DFT results

Formula & System & Theory & Remark & Point-charge polarization with formal ionic charges [μC/cm2] \\
\hline
rutile TiO2 with 2 Bi for Ti and 1 O vacancy in 8 formula units & lowest arrangement found, stress-free, space group Cm, the ideal rutile cell's axes a ≤ b & LDA & not checked against measurements; the cell is polar, so this may be a frozen ferroelectric's response; undoped rutile TiO2 comes out much too soft; includes local shifts around the defects & 16.7 \\
(Nd, H) co-doped anatase TiO$_2$ (1 Nd_Ti + 1 H_i in 8 f.u.) & lowest arrangement found, stress-free, space group P1, the ideal anatase cell's axes a ≤ b & LDA & not checked against measurements; the cell is polar, so this may be a frozen ferroelectric's response; includes local shifts around the defects & 7.0 \\
superlattice of alternating (001) layers of anatase TiO$_2$ and ZrO$_2$ & 3 and 1 cation planes in turn, stress-free, space group C2, the ideal anatase cell's axes a ≤ b & r²SCAN+rVV10 & not checked against measurements; the cell is polar, so this may be a frozen ferroelectric's response; its symmetry isn't settled & 3.8 \\
anatase (TiO$_2$)_8 containing 4 substitutional Hf at Ti positions & one quasi-random cell, stress-free, space group P21, the ideal anatase cell's axes a ≤ b & PBEsol & not checked against measurements; the cell is polar, so this may be a frozen ferroelectric's response; includes local shifts around the defects & 3.5 \\
rutile TiO$_2$ with 2 Ti replaced by Sn in a supercell of 8 formula units & one quasi-random cell, stress-free, space group P1, the ideal rutile cell's axes a ≤ b & r²SCAN+rVV10 & not checked against measurements; functionals disagree on how polar it is; the cell is polar, so this may be a frozen ferroelectric's response; undoped rutile TiO2 comes out much too soft; includes local shifts around the defects & 6.9 \\
rutile TiO2 with 1 Al for Ti and 1 F for O in 8 formula units & lowest arrangement found, (110) film at 0% biaxial strain, space group Cm, the ideal rutile cell's axes a ≤ b & LDA & not checked against measurements; the cell is polar, so this may be a frozen ferroelectric's response; undoped rutile TiO2 comes out much too soft; includes local shifts around the defects & 9.0 \\
perovskite SrTiO3 with 1 Zr for Ti in 4 formula units & (001) film clamped to the lattice of SrRuO3, space group P1, pseudocubic axes a ≤ b & LDA & not checked against measurements; functionals give different space groups; for one orientation of the dopants; the cell is polar, so this may be a frozen ferroelectric's response; omits the quantum motion that keeps real SrTiO3 non-polar; includes local shifts around the defects & 9.2 \\
perovskite SrTiO$_3$:Hf (1 Hf_Ti per 4 f.u.) & (001) film at +2% biaxial strain, space group P1, pseudocubic axes a ≤ b & PBEsol & not checked against measurements; for one orientation of the dopants; the cell is polar, so this may be a frozen ferroelectric's response; omits the quantum motion that keeps real SrTiO3 non-polar; includes local shifts around the defects & 22.6 \\
perovskite CaTiO3 with 1 Ti vacancy and 2 O vacancies in 8 formula units & lowest arrangement found, stress-free, space group P1, pseudocubic axes a ≤ b ≤ c & PBEsol & not checked against measurements; the cell is polar, so this may be a frozen ferroelectric's response; includes local shifts around the defects & 12.2 \\
perovskite SrTiO$_3$:Ba (1 Ba_Sr per 4 f.u.) & (111) film at 0% biaxial strain, space group Pm, pseudocubic axes a ≤ b ≤ c & LDA & not checked against measurements; for one orientation of the dopants; the cell is polar, so this may be a frozen ferroelectric's response; its symmetry isn't settled; omits the quantum motion that keeps real SrTiO3 non-polar; includes local shifts around the defects & 9.5 \\
perovskite (SrTiO$_3$)_4 containing 1 Sr-site La and 1 Ti-site Al & lowest arrangement found, (001) film clamped to the lattice of SrMoO3, space group P1, pseudocubic axes a ≤ b & PBEsol & not checked against measurements; for one orientation of the dopants; the cell is polar, so this may be a frozen ferroelectric's response; omits the quantum motion that keeps real SrTiO3 non-polar; includes local shifts around the defects & 14.0 \\
perovskite SrTiO3 with 5 Sn for Ti in 8 formula units & one quasi-random cell, stress-free, space group P1, pseudocubic axes a ≤ b ≤ c & r²SCAN+rVV10 & not checked against measurements; the cell is polar, so this may be a frozen ferroelectric's response; its symmetry isn't settled; omits the quantum motion that keeps real SrTiO3 non-polar; includes local shifts around the defects & 5.3 \\
perovskite SrTiO$_3$ supercell of 8 formula units with 1 Ti replaced by Ca and 1 O removed & lowest arrangement found, stress-free, space group P1, pseudocubic axes a ≤ b ≤ c & LDA & not checked against measurements; the cell is polar, so this may be a frozen ferroelectric's response; omits the quantum motion that keeps real SrTiO3 non-polar; includes local shifts around the defects & 9.8 \\
perovskite BaTiO$_3$:Hf (3 Hf_Ti per 8 f.u.) & one quasi-random cell, stress-free, space group Cm, pseudocubic axes a ≤ b ≤ c & PBEsol & not checked against measurements; the cell is polar, so this may be a frozen ferroelectric's response; includes local shifts around the defects & 16.9 \\
rutile TiO$_2$ codoped with 1 Mg_Ti and 2 F_O per 16 f.u. & lowest arrangement found, stress-free, space group C2/m, the ideal rutile cell's axes a ≤ b & r²SCAN+rVV10 & not checked against measurements; functionals disagree on whether it's polar; the soft mode is very sensitive to the pseudopotentials; undoped rutile TiO2 comes out much too soft; includes local shifts around the defects & 0.0 \\
rutile TiO$_2$ codoped with 2 Sc_Ti and 2 F_O per 8 f.u. & lowest arrangement found, stress-free, space group P1, the ideal rutile cell's axes a ≤ b & LDA & not checked against measurements; the cell is polar, so this may be a frozen ferroelectric's response; undoped rutile TiO2 comes out much too soft; includes local shifts around the defects & 15.6 \\
perovskite SrTiO$_3$ supercell of 8 formula units with 1 Ti replaced by Al and 1 H added interstitially & lowest arrangement found, stress-free, space group P1, pseudocubic axes a ≤ b ≤ c & LDA & not checked against measurements; the cell is polar, so this may be a frozen ferroelectric's response; omits the quantum motion that keeps real SrTiO3 non-polar; includes local shifts around the defects & 7.7 \\
anatase TiO2 with 1 Al for Ti and 1 V for Ti in 8 formula units & lowest arrangement found, stress-free, space group P2, the ideal anatase cell's axes a ≤ b & PBEsol & not checked against measurements; functionals disagree on whether it's polar; the cell is polar, so this may be a frozen ferroelectric's response; includes local shifts around the defects & 2.0 \\
rutile TiO2 with 2 Al for Ti and 1 O vacancy in 8 formula units & lowest arrangement found, (110) film strained 50% of the way to the lattice of MoO2, space group Cm, the ideal rutile cell's axes a ≤ b & r²SCAN+rVV10 & not checked against measurements; the cell is polar, so this may be a frozen ferroelectric's response; undoped rutile TiO2 comes out much too soft; includes local shifts around the defects & 9.1 \\
rutile TiO$_2$ with 2 Ti replaced by Te in a supercell of 8 formula units & one quasi-random cell, stress-free, space group Cm, the ideal rutile cell's axes a ≤ b & LDA & not checked against measurements; the cell is polar, so this may be a frozen ferroelectric's response; undoped rutile TiO2 comes out much too soft; includes local shifts around the defects & 19.6 \\
perovskite CdTiO3 & stress-free, space group Pna21, pseudocubic axes a ≤ b ≤ c & LDA & not checked against measurements; the cell is polar, so this may be a frozen ferroelectric's response & 11.6 \\
(La, Sc) co-doped Ruddlesden-Popper Sr$_3$Ti$_2$O$_7$ (1 La on Sr sites and 1 Sc on Ti sites per 2 formula units) & lowest arrangement found, stress-free, space group P1, the ideal Ruddlesden-Popper cell's axes a ≤ b & PBEsol & not checked against measurements; the cell is polar, so this may be a frozen ferroelectric's response; includes local shifts around the defects & 12.2 \\
perovskite polymorph of SrTiO$_3$ & (110) film clamped to the lattice of SrVO3, space group Imma, pseudocubic axes a ≤ b & LDA & not checked against measurements; functionals disagree on whether it's polar; omits the quantum motion that keeps real SrTiO3 non-polar & 0.0 \\
perovskite SrTiO$_3$:Ba (4 Ba_Sr per 8 f.u.) & one quasi-random cell, (001) film clamped to the lattice of LaNiO3, space group P42mc, pseudocubic axes a ≤ b & LDA & not checked against measurements; functionals give different forms of the perovskite cell; for one orientation of the dopants; the cell is polar, so this may be a frozen ferroelectric's response; omits the quantum motion that keeps real SrTiO3 non-polar; includes local shifts around the defects & 41.8 \\
rutile TiO$_2$ with 1 O replaced by S in a supercell of 8 formula units & stress-free, space group Cm, the ideal rutile cell's axes a ≤ b & PBEsol & not checked against measurements; the cell is polar, so this may be a frozen ferroelectric's response; undoped rutile TiO2 comes out much too soft; includes local shifts around the defects & 31.7 \\
Ga-substituted rutile TiO$_2$ (16-f.u. supercell, 2 Ga_Ti, 1 oxygen vacancy) & lowest arrangement found, stress-free, space group Cm, the ideal rutile cell's axes a ≤ b & LDA & not checked against measurements; functionals disagree on how polar it is; the cell is polar, so this may be a frozen ferroelectric's response; undoped rutile TiO2 comes out much too soft; includes local shifts around the defects & 3.7 \\
(N, H) co-doped rutile TiO$_2$ (1 O-site N and 1 interstitial H in 16 f.u.) & lowest arrangement found, stress-free, space group Cm, the ideal rutile cell's axes a ≤ b & r²SCAN+rVV10 & not checked against measurements; the rutile cell can't hold a distortion that may lower it; the cell is polar, so this may be a frozen ferroelectric's response; undoped rutile TiO2 comes out much too soft; includes local shifts around the defects & 9.2 \\
rutile-structured TiO$_2$ & (110) film at +0.5% biaxial strain, space group Imma, the ideal rutile cell's axes a ≤ b & r²SCAN+rVV10 & not checked against measurements; its symmetry isn't settled; undoped rutile TiO2 comes out much too soft & 0.0 \\
perovskite (CaTiO$_3$)_8 containing 1 Ti-site Mg and 2 Ca-site La & lowest arrangement found, stress-free, space group P1, pseudocubic axes a ≤ b ≤ c & PBEsol & not checked against measurements; the perovskite cell's tilts and polarity may come from its cation order; functionals disagree on how polar it is; the cell is polar, so this may be a frozen ferroelectric's response; includes local shifts around the defects & 8.7 \\
Ruddlesden–Popper (RP) compound Sr$_5$Ti$_4$O$_{13}$ & (001) film at +3% biaxial strain, space group Cmc21, the ideal Ruddlesden-Popper cell's axes a ≤ b & PBEsol & not checked against measurements; the cell is polar, so this may be a frozen ferroelectric's response & 26.1 \\
perovskite-type SrTiO$_3$ co-doped on the Ti sublattice with 1 In and 1 Ta per 8 formula units & lowest arrangement found, stress-free, space group P1, pseudocubic axes a ≤ b ≤ c & r²SCAN+rVV10 & not checked against measurements; functionals give different space groups; the cell is polar, so this may be a frozen ferroelectric's response; omits the quantum motion that keeps real SrTiO3 non-polar; includes local shifts around the defects & 12.4 \\
rutile TiO$_2$ supercell (8 formula units) with 1 Al and 1 Ta substituting for Ti atoms & lowest arrangement found, (110) film clamped to the lattice of MoO2, space group Cm, the ideal rutile cell's axes a ≤ b & r²SCAN+rVV10 & not checked against measurements; for one orientation of the dopants; the cell is polar, so this may be a frozen ferroelectric's response; undoped rutile TiO2 comes out much too soft; includes local shifts around the defects & 3.0 \\